First-principles data

| formula | symmetry | functional | remark | result |
|---|---|---|---|---|
| Sc₂O₂S (scandium oxysulfide) | P6₃/mmc, no. 194 | evGW0 | - | calculated band gap 4.2 eV |
| Cs₂S (cesium sulfide) | P-3m1, no. 164 | r2SCAN+rVV10 | - | net magnetization 0.0 μB per atom |
| Sr3BN3 | P4/mmm | r²SCAN | - | average volume per atom 18 A^3/atom |
| antimony in copper at −1.5 GPa and 360 °C | - | PBEsol energies in the five-frequency model | positive pressure is hydrostatic tension | activation energy Ea of the impurity diffusion coefficient 1.80 eV |